crystal, space group, case, theory, result
Pd2TiZr, -, "film with its surfaces parallel to the (110) planes, ≈13-Å-thick layer with the outermost Pd substituted by Pt, indices in the ordered crystal's lattice basis", vdW-DF-cx, density of states N(E) averaged over approximately EF ± 0.2 eV 0.970 states/eV per atom
Co3Rh, #221, -, HSE06, density of states N(E) averaged over approximately EF ± 0.2 eV 0.466 states/eV per atom; spin polarization near the Fermi level -60.73 %; maximum local spin moment 2.170 μB
Ga4Eu, #139, -, HSE06, density of states N(E) averaged over approximately EF ± 0.2 eV 0.171 states/eV per atom; spin polarization near the Fermi level 13.28 %; maximum local spin moment 6.974 μB
AlWTi2, #123, -, PBEsol, density of states N(E) averaged over approximately EF ± 0.2 eV 0.597 states/eV per atom; average Fermi velocity 3.933 10⁵ m/s; Voigt–Reuss–Hill shear modulus 78.42 GPa; aggregate Young's modulus Y (VRH) 201.0 GPa; elastic stiffness coefficient c11 253.8 GPa; elastic stiffness coefficient c12 118.5 GPa